* aqueous [SbCl$_{2}$(OH)$_{2}$]⁻ ion, seesaw-shaped, spin multiplicity 1: B3LYP-D4/C-PCM with no outer waters shortest Sb–Cl bond length 2.589 Å, maximum bond length r$_{max}$(Sb–Cl) 2.702 Å, r(Sb-OH) 2.032 Å